Relaxed structures from a DFT study of Pd on Ta's site at the 1/2⟨111⟩ edge dislocation in Ta (Im-3m)

They can include metastable forms and reference structures, such as a clean host or a free molecule. Learned potentials proposed many of the starting structures, and made any amorphous part.

The defect in the dipole's cell (PdTa413), relaxed in PBEsol with the first 234 atoms held:
414
Lattice="32.7401 0 0 0.522 27.8847 -2.6796 0 0 8.0389" pbc="T T T"
Ta 11.855 17.828 -1.352
Ta 14.636 17.769 -1.359
Ta 6.124 22.392 -1.351
Ta 14.77 22.425 -1.352
Ta 9.01 22.459 -1.354
Ta 11.891 22.471 -1.352
Ta 3.021 26.77 -1.357
Ta 6.016 26.922 -1.368
Ta 8.977 27.024 -1.365
Ta 6.289 17.736 -1.341
Ta 9.064 17.816 -1.35
Ta 17.841 26.846 -1.341
Ta 11.919 27.045 -1.347
Ta 14.866 26.98 -1.337
Ta 6.184 5.792 -0.051
Ta 9.29 5.956 -0.074
Ta 5.526 10.532 -0.064
Ta 8.22 10.731 -0.057
Ta 0.45 1.016 0.001
Ta 18.372 1.148 -0.014
Ta 3.452 1.175 -0.011
Ta 6.456 1.334 -0.024
Ta 15.372 1.312 -0.002
Ta 9.433 1.44 -0.022
Ta 12.394 1.43 0
Ta 24.4 5.441 -0.013
Ta 27.278 5.415 -0.011
Ta 30.16 5.448 -0.01
Ta 0.31 5.53 -0.017
Ta 21.514 5.519 -0.007
Ta 3.221 5.647 -0.031
Ta 18.609 5.633 0.006
Ta 15.654 5.775 0.022
Ta 2.827 10.346 -0.049
Ta 18.999 10.337 0.022
Ta 16.301 10.52 0.037
Ta 13.612 10.721 0.035
Ta 10.917 10.816 -0.008
Ta 5.425 15.317 -0.012
Ta 8.166 15.443 -0.017
Ta 13.68 15.44 -0.005
Ta 10.923 15.487 -0.01
Ta 5.278 20.05 0.007
Ta 8.097 20.133 -0.005
Ta 13.757 20.134 -0.019
Ta 10.927 20.164 -0.012
Ta 5.075 24.625 -0.025
Ta 8.014 24.724 -0.022
Ta 13.852 24.733 -0.004
Ta 10.933 24.766 -0.014
Ta 12.561 5.95 0.053
Ta 7.46 8.271 1.176
Ta 10.058 8.4 1.231
Ta 26.304 3.124 1.326
Ta 29.222 3.143 1.336
Ta 23.382 3.18 1.318
Ta 32.152 3.226 1.341
Ta 20.44 3.291 1.316
Ta 2.375 3.358 1.334
Ta 17.459 3.445 1.331
Ta 5.379 3.523 1.317
Ta 14.437 3.62 1.349
Ta 8.407 3.675 1.308
Ta 11.422 3.705 1.332
Ta 26.337 7.727 1.329
Ta 29.168 7.74 1.324
Ta 23.509 7.775 1.338
Ta 31.992 7.807 1.313
Ta 2.052 7.918 1.29
Ta 4.8 8.064 1.252
Ta 4.556 12.866 1.307
Ta 7.261 13.045 1.297
Ta 10 13.134 1.318
Ta 7.211 17.77 1.335
Ta 9.994 17.827 1.328
Ta 12.784 17.816 1.326
Ta 7.087 22.419 1.327
Ta 9.971 22.469 1.326
Ta 12.85 22.462 1.329
Ta 4.022 26.824 1.318
Ta 15.854 26.941 1.343
Ta 7.006 26.964 1.311
Ta 9.959 27.041 1.319
Ta 12.899 27.032 1.338
Ta 20.7 7.869 1.353
Ta 17.931 8 1.388
Ta 15.235 8.176 1.435
Ta 15.479 12.982 1.357
Ta 12.756 13.113 1.352
Ta 12.629 8.385 1.503
Ta 4.202 5.692 2.644
Ta 7.202 5.856 2.614
Ta 10.363 5.958 2.646
Ta 1.011 10.242 2.645
Ta 3.728 10.404 2.624
Ta 6.424 10.602 2.617
Ta 9.121 10.777 2.63
Ta 1.449 1.067 2.677
Ta 19.371 1.094 2.661
Ta 4.454 1.229 2.664
Ta 16.371 1.258 2.674
Ta 7.45 1.376 2.654
Ta 13.385 1.398 2.68
Ta 10.42 1.453 2.664
Ta 25.359 5.426 2.667
Ta 28.238 5.42 2.67
Ta 22.477 5.488 2.669
Ta 31.122 5.47 2.668
Ta 1.277 5.566 2.659
Ta 19.581 5.592 2.681
Ta 16.645 5.724 2.694
Ta 13.601 5.907 2.734
Ta 17.199 10.456 2.713
Ta 14.51 10.66 2.716
Ta 11.815 10.803 2.696
Ta 6.336 15.366 2.664
Ta 14.595 15.405 2.675
Ta 9.084 15.467 2.664
Ta 11.843 15.481 2.672
Ta 6.216 20.083 2.682
Ta 9.04 20.15 2.671
Ta 14.699 20.112 2.657
Ta 11.871 20.161 2.666
Ta 6.058 24.664 2.655
Ta 8.988 24.746 2.66
Ta 14.828 24.707 2.678
Ta 11.906 24.763 2.67
Ta 8.321 8.349 3.827
Ta 5.696 8.124 3.917
Ta 27.276 3.122 4.009
Ta 21.424 3.248 3.995
Ta 24.357 3.154 4
Ta 30.196 3.165 4.017
Ta 0.395 3.265 4.02
Ta 3.371 3.411 4.008
Ta 18.457 3.39 4.005
Ta 6.389 3.582 3.99
Ta 15.448 3.561 4.022
Ta 9.412 3.696 3.997
Ta 12.428 3.689 4.02
Ta 27.281 7.724 4.008
Ta 0.189 7.84 3.988
Ta 21.633 7.833 4.026
Ta 24.45 7.754 4.015
Ta 30.111 7.757 4.001
Ta 2.975 7.963 3.957
Ta 10.906 8.393 4.021
Ta 5.456 12.93 3.983
Ta 16.379 12.921 4.033
Ta 8.17 13.087 3.979
Ta 10.92 13.139 4.009
Ta 13.668 13.081 4.038
Ta 5.37 17.695 4.024
Ta 8.136 17.797 4.011
Ta 10.925 17.831 4.008
Ta 13.711 17.797 4.004
Ta 5.159 22.36 4.012
Ta 8.049 22.442 4.005
Ta 13.809 22.446 4.009
Ta 10.931 22.473 4.006
Ta 5.021 26.875 3.994
Ta 16.845 26.896 4.022
Ta 7.993 26.998 3.992
Ta 10.939 27.048 4.005
Ta 13.882 27.01 4.021
Ta 18.849 7.953 4.055
Ta 16.126 8.109 4.093
Ta 13.497 8.335 4.184
Ta 17.372 1.202 5.349
Ta 5.456 1.284 5.339
Ta 8.444 1.413 5.335
Ta 26.318 5.417 5.347
Ta 29.198 5.43 5.35
Ta 23.439 5.462 5.347
Ta 32.085 5.498 5.346
Ta 2.246 5.605 5.333
Ta 5.189 5.74 5.317
Ta 8.249 5.922 5.276
Ta 1.921 10.292 5.318
Ta 4.627 10.466 5.299
Ta 7.32 10.672 5.3
Ta 10.018 10.806 5.327
Ta 7.25 15.409 5.342
Ta 10.004 15.482 5.346
Ta 12.814 20.15 5.343
Ta 9.983 20.16 5.349
Ta 4.088 24.581 5.337
Ta 7.038 24.697 5.336
Ta 9.961 24.76 5.342
Ta 32.195 0.968 5.363
Ta 2.45 1.121 5.352
Ta 11.407 1.449 5.353
Ta 14.378 1.357 5.36
Ta 20.549 5.554 5.356
Ta 17.63 5.677 5.368
Ta 14.644 5.837 5.394
Ta 11.507 5.959 5.377
Ta 18.097 10.394 5.388
Ta 15.404 10.589 5.397
Ta 12.712 10.77 5.39
Ta 4.518 15.263 5.351
Ta 15.508 15.362 5.352
Ta 12.762 15.465 5.354
Ta 7.156 20.11 5.358
Ta 15.805 24.675 5.359
Ta 12.879 24.753 5.352
Ta 9.189 8.391 6.52
Ta 3.892 8.011 6.624
Ta 6.586 8.191 6.572
Ta 25.331 3.135 6.682
Ta 28.249 3.129 6.692
Ta 22.405 3.211 6.675
Ta 31.172 3.193 6.699
Ta 1.382 3.31 6.697
Ta 19.451 3.338 6.679
Ta 4.373 3.466 6.682
Ta 16.456 3.501 6.696
Ta 7.401 3.637 6.664
Ta 10.419 3.708 6.684
Ta 13.432 3.663 6.708
Ta 25.393 7.737 6.691
Ta 28.225 7.728 6.686
Ta 22.569 7.802 6.701
Ta 31.052 7.78 6.677
Ta 1.123 7.877 6.66
Ta 19.771 7.909 6.722
Ta 3.656 12.804 6.67
Ta 6.357 12.991 6.659
Ta 14.575 13.037 6.719
Ta 9.083 13.117 6.666
Ta 11.839 13.132 6.7
Ta 17.023 8.051 6.76
Ta 14.357 8.252 6.83
Ta 11.758 8.401 6.805
Ta 25.496 17.105 -1.373
Ta 22.814 17.315 -1.394
Ta 20.106 17.495 -1.384
Ta 17.391 17.65 -1.372
Ta 26.692 21.87 -1.381
Ta 23.567 22.044 -1.382
Ta 20.57 22.212 -1.361
Ta 17.66 22.334 -1.356
Ta 26.804 26.422 -1.355
Ta 23.846 26.511 -1.364
Ta 20.846 26.68 -1.353
Ta 28.205 17.084 -1.343
Ta 30.874 17.249 -1.321
Ta 0.831 17.431 -1.311
Ta 3.543 17.599 -1.326
Ta 29.998 21.979 -1.315
Ta 33.039 22.154 -1.327
Ta 3.228 22.284 -1.341
Ta 29.759 26.47 -1.337
Ta 32.752 26.608 -1.346
Ta 24.706 19.568 -0.189
Ta 22.082 19.776 -0.092
Ta 27.268 0.833 -0.009
Ta 24.331 0.868 -0.023
Ta 30.214 0.89 0.002
Ta 21.37 0.984 -0.026
Ta 24.496 10.091 -0.007
Ta 27.282 10.057 -0.013
Ta 30.07 10.097 -0.017
Ta 21.731 10.192 0.005
Ta 32.836 10.199 -0.029
Ta 24.537 14.8 -0.027
Ta 27.285 14.753 -0.013
Ta 30.038 14.813 0.01
Ta 21.825 14.969 -0.031
Ta 32.744 14.973 0.008
Ta 2.706 15.149 -0.002
Ta 19.128 15.149 -0.022
Ta 16.416 15.312 -0.01
Ta 27.28 19.447 0.015
Ta 2.486 19.926 0.028
Ta 19.354 19.936 -0.048
Ta 16.572 20.054 -0.029
Ta 25.8 24.166 -0.018
Ta 28.804 24.179 -0.004
Ta 22.774 24.314 -0.012
Ta 31.831 24.314 -0.003
Ta 2.106 24.483 -0.017
Ta 19.759 24.496 -0.004
Ta 16.787 24.639 0.003
Ta 29.854 19.568 0.111
Ta 32.498 19.773 0.062
Ta 26.364 12.41 1.324
Ta 29.126 12.425 1.328
Ta 23.61 12.482 1.324
Ta 31.87 12.535 1.328
Ta 20.884 12.63 1.334
Ta 1.851 12.689 1.318
Ta 18.179 12.797 1.346
Ta 26.387 17.081 1.314
Ta 29.074 17.134 1.35
Ta 23.698 17.232 1.294
Ta 21.007 17.433 1.29
Ta 4.452 17.649 1.349
Ta 18.302 17.602 1.304
Ta 15.557 17.735 1.317
Ta 27.876 21.905 1.336
Ta 24.633 21.96 1.295
Ta 1.279 22.199 1.343
Ta 21.569 22.156 1.317
Ta 4.196 22.323 1.334
Ta 18.627 22.296 1.322
Ta 15.731 22.4 1.327
Ta 27.786 26.422 1.335
Ta 24.829 26.472 1.317
Ta 30.758 26.516 1.34
Ta 21.848 26.623 1.322
Ta 1.019 26.665 1.329
Ta 18.843 26.791 1.336
Ta 31.771 17.308 1.371
Ta 1.728 17.492 1.365
Ta 31.033 22.044 1.355
Ta 25.558 19.468 2.523
Ta 22.721 14.901 2.644
Ta 22.974 19.704 2.59
Ta 20.273 19.888 2.617
Ta 17.507 20.017 2.646
Ta 25.311 0.847 2.66
Ta 28.247 0.843 2.677
Ta 22.362 0.94 2.651
Ta 31.202 0.927 2.683
Ta 25.425 10.07 2.67
Ta 28.214 10.062 2.666
Ta 30.996 10.124 2.659
Ta 22.65 10.152 2.68
Ta 19.906 10.285 2.695
Ta 25.455 14.776 2.652
Ta 28.212 14.75 2.668
Ta 30.941 14.862 2.69
Ta 0.903 15.034 2.686
Ta 20.028 15.089 2.656
Ta 3.611 15.207 2.674
Ta 17.324 15.259 2.667
Ta 0.659 19.833 2.727
Ta 3.415 19.971 2.699
Ta 26.79 24.144 2.674
Ta 29.816 24.213 2.677
Ta 23.78 24.252 2.659
Ta 20.761 24.437 2.671
Ta 32.845 24.375 2.671
Ta 3.101 24.535 2.659
Ta 17.773 24.597 2.682
Ta 28.117 19.49 2.785
Ta 30.713 19.648 2.792
Ta 24.526 12.447 4.003
Ta 27.284 12.404 4.006
Ta 30.041 12.457 4.01
Ta 21.789 12.575 4.011
Ta 32.779 12.583 4.007
Ta 2.753 12.748 3.993
Ta 19.078 12.74 4.023
Ta 27.276 17.059 3.997
Ta 24.567 17.151 3.97
Ta 29.959 17.204 4.042
Ta 21.906 17.375 3.977
Ta 2.632 17.548 4.04
Ta 19.203 17.547 3.978
Ta 16.473 17.695 3.992
Ta 25.714 21.881 3.974
Ta 29.01 21.957 4.03
Ta 22.559 22.101 3.986
Ta 32.056 22.108 4.033
Ta 2.256 22.243 4.021
Ta 19.595 22.255 3.995
Ta 16.693 22.368 4.004
Ta 25.82 26.435 4
Ta 28.769 26.435 4.023
Ta 22.851 26.562 3.998
Ta 31.754 26.559 4.017
Ta 2.023 26.719 4.005
Ta 19.845 26.734 4.013
Ta 32.669 17.376 4.051
Ta 23.85 19.646 5.224
Ta 26.29 0.834 5.346
Ta 23.348 0.9 5.333
Ta 20.373 1.038 5.337
Ta 26.353 10.062 5.348
Ta 29.142 10.077 5.345
Ta 31.917 10.16 5.335
Ta 26.37 14.754 5.338
Ta 23.635 14.857 5.327
Ta 20.927 15.032 5.333
Ta 18.227 15.205 5.342
Pd 26.404 19.32 5.29
Ta 21.175 19.84 5.289
Ta 18.434 19.978 5.318
Ta 15.638 20.085 5.334
Ta 24.804 24.18 5.327
Ta 1.107 24.431 5.347
Ta 21.766 24.376 5.347
Ta 29.229 0.861 5.362
Ta 23.572 10.119 5.355
Ta 20.816 10.238 5.369
Ta 29.119 14.787 5.358
Ta 31.842 14.919 5.369
Ta 1.803 15.093 5.361
Ta 31.593 19.72 5.436
Ta 1.561 19.881 5.397
Ta 4.341 20.011 5.372
Ta 27.791 24.135 5.364
Ta 30.821 24.26 5.362
Ta 18.761 24.548 5.36
Ta 28.945 19.544 5.48
Ta 25.445 12.425 6.683
Ta 28.205 12.41 6.686
Ta 22.7 12.529 6.684
Ta 30.957 12.491 6.688
Ta 0.948 12.634 6.681
Ta 19.982 12.685 6.697
Ta 17.28 12.858 6.709

The defect in the dipole's cell (PdTa413), relaxed in PBEsol with the first 233 atoms held:
414
Lattice="32.7401 0 0 0.522 27.8847 -2.6796 0 0 8.0389" pbc="T T T"
Ta 11.855 17.828 -1.352
Ta 14.636 17.769 -1.359
Ta 6.124 22.392 -1.351
Ta 14.77 22.425 -1.352
Ta 9.01 22.459 -1.354
Ta 11.891 22.471 -1.352
Ta 6.016 26.922 -1.368
Ta 8.977 27.024 -1.365
Ta 6.289 17.736 -1.341
Ta 9.064 17.816 -1.35
Ta 17.841 26.846 -1.341
Ta 11.919 27.045 -1.347
Ta 14.866 26.98 -1.337
Ta 6.184 5.792 -0.051
Ta 9.29 5.956 -0.074
Ta 5.526 10.532 -0.064
Ta 8.22 10.731 -0.057
Ta 0.45 1.016 0.001
Ta 18.372 1.148 -0.014
Ta 3.452 1.175 -0.011
Ta 6.456 1.334 -0.024
Ta 15.372 1.312 -0.002
Ta 9.433 1.44 -0.022
Ta 12.394 1.43 0
Ta 24.4 5.441 -0.013
Ta 27.278 5.415 -0.011
Ta 30.16 5.448 -0.01
Ta 0.31 5.53 -0.017
Ta 21.514 5.519 -0.007
Ta 3.221 5.647 -0.031
Ta 18.609 5.633 0.006
Ta 15.654 5.775 0.022
Ta 2.827 10.346 -0.049
Ta 18.999 10.337 0.022
Ta 16.301 10.52 0.037
Ta 13.612 10.721 0.035
Ta 10.917 10.816 -0.008
Ta 5.425 15.317 -0.012
Ta 16.416 15.313 -0.011
Ta 8.166 15.443 -0.017
Ta 13.68 15.44 -0.005
Ta 10.923 15.487 -0.01
Ta 8.097 20.133 -0.005
Ta 13.757 20.134 -0.019
Ta 10.927 20.164 -0.012
Ta 5.075 24.625 -0.025
Ta 16.786 24.638 0.001
Ta 8.014 24.724 -0.022
Ta 13.852 24.733 -0.004
Ta 10.933 24.766 -0.014
Ta 12.561 5.95 0.053
Ta 7.46 8.271 1.176
Ta 10.058 8.4 1.231
Ta 26.304 3.124 1.326
Ta 29.222 3.143 1.336
Ta 23.382 3.18 1.318
Ta 32.152 3.226 1.341
Ta 20.44 3.291 1.316
Ta 2.375 3.358 1.334
Ta 17.459 3.445 1.331
Ta 5.379 3.523 1.317
Ta 14.437 3.62 1.349
Ta 8.407 3.675 1.308
Ta 11.422 3.705 1.332
Ta 26.337 7.727 1.329
Ta 29.168 7.74 1.324
Ta 23.509 7.775 1.338
Ta 31.992 7.807 1.313
Ta 2.052 7.918 1.29
Ta 4.8 8.064 1.252
Ta 4.556 12.866 1.307
Ta 7.261 13.045 1.297
Ta 10 13.134 1.318
Ta 15.557 17.735 1.316
Ta 7.211 17.77 1.335
Ta 9.994 17.827 1.328
Ta 12.784 17.816 1.326
Ta 7.087 22.419 1.327
Ta 15.732 22.398 1.326
Ta 9.971 22.469 1.326
Ta 12.85 22.462 1.329
Ta 4.022 26.824 1.318
Ta 15.854 26.941 1.343
Ta 7.006 26.964 1.311
Ta 9.959 27.041 1.319
Ta 12.899 27.032 1.338
Ta 20.7 7.869 1.353
Ta 17.931 8 1.388
Ta 15.235 8.176 1.435
Ta 15.479 12.982 1.357
Ta 12.756 13.113 1.352
Ta 12.629 8.385 1.503
Ta 4.202 5.692 2.644
Ta 7.202 5.856 2.614
Ta 10.363 5.958 2.646
Ta 3.728 10.404 2.624
Ta 6.424 10.602 2.617
Ta 9.121 10.777 2.63
Ta 1.449 1.067 2.677
Ta 19.371 1.094 2.661
Ta 4.454 1.229 2.664
Ta 16.371 1.258 2.674
Ta 7.45 1.376 2.654
Ta 13.385 1.398 2.68
Ta 10.42 1.453 2.664
Ta 25.359 5.426 2.667
Ta 28.238 5.42 2.67
Ta 22.477 5.488 2.669
Ta 31.122 5.47 2.668
Ta 1.277 5.566 2.659
Ta 19.581 5.592 2.681
Ta 16.645 5.724 2.694
Ta 13.601 5.907 2.734
Ta 19.905 10.285 2.695
Ta 17.199 10.456 2.713
Ta 14.51 10.66 2.716
Ta 11.815 10.803 2.696
Ta 6.336 15.366 2.664
Ta 14.595 15.405 2.675
Ta 9.084 15.467 2.664
Ta 11.843 15.481 2.672
Ta 6.216 20.083 2.682
Ta 9.04 20.15 2.671
Ta 14.699 20.112 2.657
Ta 11.871 20.161 2.666
Ta 6.058 24.664 2.655
Ta 8.988 24.746 2.66
Ta 14.828 24.707 2.678
Ta 11.906 24.763 2.67
Ta 8.321 8.349 3.827
Ta 5.696 8.124 3.917
Ta 27.276 3.122 4.009
Ta 21.424 3.248 3.995
Ta 24.357 3.154 4
Ta 30.196 3.165 4.017
Ta 0.395 3.265 4.02
Ta 3.371 3.411 4.008
Ta 18.457 3.39 4.005
Ta 6.389 3.582 3.99
Ta 15.448 3.561 4.022
Ta 9.412 3.696 3.997
Ta 12.428 3.689 4.02
Ta 27.281 7.724 4.008
Ta 0.189 7.84 3.988
Ta 21.633 7.833 4.026
Ta 24.45 7.754 4.015
Ta 30.111 7.757 4.001
Ta 2.975 7.963 3.957
Ta 10.906 8.393 4.021
Ta 5.456 12.93 3.983
Ta 16.379 12.921 4.033
Ta 8.17 13.087 3.979
Ta 10.92 13.139 4.009
Ta 13.668 13.081 4.038
Ta 8.136 17.797 4.011
Ta 10.925 17.831 4.008
Ta 13.711 17.797 4.004
Ta 8.049 22.442 4.005
Ta 13.809 22.446 4.009
Ta 10.931 22.473 4.006
Ta 5.021 26.875 3.994
Ta 16.845 26.896 4.022
Ta 7.993 26.998 3.992
Ta 10.939 27.048 4.005
Ta 13.882 27.01 4.021
Ta 18.849 7.953 4.055
Ta 16.126 8.109 4.093
Ta 13.497 8.335 4.184
Ta 20.37 1.039 5.337
Ta 17.372 1.202 5.349
Ta 5.456 1.284 5.339
Ta 8.444 1.413 5.335
Ta 26.318 5.417 5.347
Ta 29.198 5.43 5.35
Ta 23.439 5.462 5.347
Ta 32.085 5.498 5.346
Ta 2.246 5.605 5.333
Ta 5.189 5.74 5.317
Ta 8.249 5.922 5.276
Ta 1.921 10.292 5.318
Ta 4.627 10.466 5.299
Ta 7.32 10.672 5.3
Ta 10.018 10.806 5.327
Ta 7.25 15.409 5.342
Ta 10.004 15.482 5.346
Ta 12.814 20.15 5.343
Ta 15.638 20.085 5.333
Ta 9.983 20.16 5.349
Ta 7.038 24.697 5.336
Ta 9.961 24.76 5.342
Ta 2.45 1.121 5.352
Ta 11.407 1.449 5.353
Ta 14.378 1.357 5.36
Ta 20.549 5.554 5.356
Ta 17.63 5.677 5.368
Ta 14.644 5.837 5.394
Ta 11.507 5.959 5.377
Ta 18.097 10.394 5.388
Ta 15.404 10.589 5.397
Ta 12.712 10.77 5.39
Ta 15.508 15.362 5.352
Ta 12.762 15.465 5.354
Ta 7.156 20.11 5.358
Ta 15.805 24.675 5.359
Ta 12.879 24.753 5.352
Ta 9.189 8.391 6.52
Ta 3.892 8.011 6.624
Ta 6.586 8.191 6.572
Ta 25.331 3.135 6.682
Ta 28.249 3.129 6.692
Ta 22.405 3.211 6.675
Ta 31.172 3.193 6.699
Ta 1.382 3.31 6.697
Ta 19.451 3.338 6.679
Ta 4.373 3.466 6.682
Ta 16.456 3.501 6.696
Ta 7.401 3.637 6.664
Ta 10.419 3.708 6.684
Ta 13.432 3.663 6.708
Ta 25.393 7.737 6.691
Ta 28.225 7.728 6.686
Ta 22.569 7.802 6.701
Ta 31.052 7.78 6.677
Ta 1.123 7.877 6.66
Ta 19.771 7.909 6.722
Ta 17.279 12.858 6.708
Ta 6.357 12.991 6.659
Ta 14.575 13.037 6.719
Ta 9.083 13.117 6.666
Ta 11.839 13.132 6.7
Ta 17.023 8.051 6.76
Ta 14.357 8.252 6.83
Ta 11.758 8.401 6.805
Ta 25.47 17.11 -1.376
Ta 22.808 17.315 -1.381
Ta 20.11 17.492 -1.385
Ta 17.39 17.649 -1.371
Ta 26.798 21.861 -1.357
Ta 23.561 22.046 -1.374
Ta 20.569 22.21 -1.368
Ta 17.657 22.332 -1.357
Ta 26.804 26.42 -1.354
Ta 23.845 26.517 -1.364
Ta 20.844 26.681 -1.35
Ta 3.022 26.772 -1.358
Ta 28.181 17.068 -1.348
Ta 30.863 17.257 -1.315
Ta 0.832 17.437 -1.313
Ta 3.541 17.601 -1.326
Ta 30.016 21.992 -1.325
Ta 33.041 22.156 -1.336
Ta 3.226 22.286 -1.344
Ta 29.756 26.461 -1.337
Ta 32.751 26.607 -1.346
Ta 24.75 19.594 -0.144
Ta 22.089 19.787 -0.079
Ta 27.27 0.832 -0.009
Ta 24.333 0.871 -0.024
Ta 30.213 0.887 0.004
Ta 21.368 0.989 -0.025
Ta 24.496 10.093 -0.007
Ta 27.282 10.058 -0.013
Ta 30.07 10.097 -0.017
Ta 21.731 10.195 0.005
Ta 32.836 10.2 -0.03
Ta 27.286 14.746 -0.012
Ta 24.543 14.817 -0.028
Ta 30.031 14.816 0.003
Ta 21.83 14.977 -0.029
Ta 32.745 14.976 0.004
Ta 19.13 15.15 -0.021
Ta 2.706 15.151 -0.003
Pd 27.294 19.298 -0.015
Ta 2.485 19.929 0.026
Ta 19.364 19.934 -0.049
Ta 5.276 20.049 0.006
Ta 16.576 20.051 -0.03
Ta 28.785 24.144 0.006
Ta 25.799 24.15 -0.03
Ta 22.765 24.322 -0.017
Ta 31.822 24.309 -0.005
Ta 2.103 24.484 -0.019
Ta 19.751 24.498 -0.003
Ta 29.836 19.589 0.121
Ta 32.498 19.781 0.057
Ta 26.363 12.409 1.325
Ta 29.124 12.424 1.329
Ta 23.611 12.49 1.324
Ta 31.87 12.531 1.325
Ta 20.886 12.632 1.333
Ta 1.852 12.689 1.316
Ta 18.181 12.8 1.346
Ta 26.398 17.07 1.322
Ta 29.109 17.108 1.35
Ta 23.717 17.261 1.291
Ta 21.011 17.439 1.292
Ta 4.455 17.649 1.348
Ta 18.304 17.602 1.304
Ta 27.767 21.86 1.332
Ta 24.564 21.999 1.302
Ta 1.28 22.2 1.346
Ta 21.546 22.166 1.315
Ta 4.195 22.324 1.333
Ta 18.626 22.294 1.321
Ta 27.789 26.418 1.33
Ta 24.836 26.472 1.314
Ta 30.749 26.504 1.341
Ta 21.844 26.627 1.324
Ta 1.012 26.66 1.329
Ta 18.839 26.793 1.336
Ta 31.773 17.311 1.358
Ta 1.734 17.491 1.364
Ta 31.02 22.038 1.353
Ta 25.591 19.521 2.506
Ta 1.01 10.244 2.644
Ta 22.729 14.915 2.648
Ta 22.985 19.72 2.575
Ta 20.276 19.889 2.624
Ta 17.506 20.016 2.646
Ta 25.313 0.847 2.66
Ta 28.249 0.841 2.674
Ta 22.361 0.941 2.653
Ta 31.2 0.923 2.683
Ta 25.422 10.072 2.67
Ta 28.211 10.061 2.666
Ta 30.995 10.123 2.658
Ta 22.649 10.154 2.68
Ta 25.447 14.768 2.66
Ta 28.202 14.757 2.674
Ta 30.947 14.853 2.689
Ta 0.906 15.032 2.682
Ta 20.031 15.093 2.654
Ta 3.61 15.207 2.673
Ta 17.323 15.26 2.666
Ta 0.662 19.831 2.728
Ta 3.412 19.972 2.697
Ta 26.795 24.147 2.663
Ta 29.804 24.204 2.677
Ta 23.772 24.264 2.664
Ta 20.75 24.444 2.672
Ta 32.832 24.368 2.67
Ta 3.098 24.535 2.658
Ta 17.769 24.597 2.682
Ta 28.151 19.443 2.763
Ta 30.727 19.633 2.765
Ta 24.524 12.449 4.005
Ta 27.283 12.404 4.006
Ta 30.043 12.449 4.008
Ta 21.79 12.58 4.01
Ta 32.78 12.582 4.003
Ta 2.754 12.746 3.993
Ta 19.08 12.741 4.022
Ta 27.289 17.067 4.007
Ta 24.601 17.18 3.98
Ta 29.979 17.177 4.034
Ta 21.91 17.374 3.969
Ta 32.673 17.371 4.048
Ta 2.633 17.548 4.038
Ta 19.212 17.55 3.979
Ta 5.369 17.695 4.023
Ta 16.477 17.695 3.992
Ta 25.654 21.923 3.982
Ta 28.921 21.919 4.033
Ta 22.553 22.107 3.996
Ta 32.031 22.098 4.023
Ta 2.255 22.245 4.017
Ta 19.596 22.253 3.999
Ta 5.161 22.36 4.01
Ta 16.693 22.367 4.005
Ta 25.819 26.442 3.997
Ta 28.774 26.436 4.017
Ta 22.843 26.575 3.999
Ta 31.752 26.558 4.017
Ta 2.018 26.718 4.004
Ta 19.84 26.738 4.013
Ta 26.438 19.445 5.246
Ta 26.292 0.834 5.343
Ta 23.349 0.902 5.331
Ta 26.353 10.059 5.348
Ta 29.143 10.074 5.344
Ta 31.918 10.158 5.334
Ta 26.371 14.757 5.34
Ta 23.627 14.854 5.325
Ta 20.929 15.032 5.332
Ta 18.229 15.204 5.342
Ta 4.516 15.263 5.35
Ta 23.861 19.639 5.253
Ta 21.186 19.836 5.289
Ta 18.438 19.976 5.319
Ta 24.78 24.212 5.339
Ta 1.102 24.429 5.345
Ta 21.757 24.382 5.347
Ta 4.09 24.583 5.335
Ta 29.229 0.86 5.359
Ta 32.192 0.968 5.362
Ta 23.571 10.12 5.356
Ta 20.816 10.237 5.369
Ta 29.127 14.766 5.354
Ta 31.846 14.913 5.367
Ta 1.805 15.093 5.361
Ta 31.603 19.713 5.443
Ta 1.573 19.884 5.393
Ta 4.346 20.013 5.37
Ta 27.787 24.144 5.353
Ta 30.813 24.253 5.353
Ta 18.758 24.549 5.359
Ta 28.998 19.516 5.507
Ta 25.443 12.423 6.684
Ta 28.204 12.409 6.688
Ta 22.699 12.53 6.688
Ta 30.956 12.49 6.689
Ta 0.946 12.636 6.681
Ta 19.98 12.684 6.698
Ta 3.654 12.806 6.669
